[PBEsol ΔSCF on r²SCAN+rVV10 geometries] adsorbate-free Co (0001) facet, surface Co atom (bonded to H and 9 Co; level with the adsorbate-free surface's top heavy atom; one of 2 alike) beside reacted H2 (split into 2 × H (on Co)), coverage 1.19 per nm² (remark: its calibration, in a metal, may not carry over; other products may be lower; about the mean of a spin-split line): Fermi-referenced Co 2p3/2 XPS binding energy calibrated to a single measured peak = 778.23 eV
[PBEsol ΔSCF on r²SCAN+rVV10 geometries] clean CoSi2(111) surface with Si–Co–Si trilayer termination, surface Co atom (bonded to 7 Si, and to Zn of the adsorbate; 0.6 Å below the adsorbate-free surface's top heavy atom; one of 2 alike) beside reacted ZnEt2 (split into C2H5Zn (on Co and Si) and C2H5 (on Si)), coverage 0.91 per nm² (remark: its lab check passed, but had no case like this; its calibration, in a metal, may not carry over; other products may be lower): Fermi-referenced Co 2p3/2 XPS binding energy calibrated to a single measured peak = 778.32 eV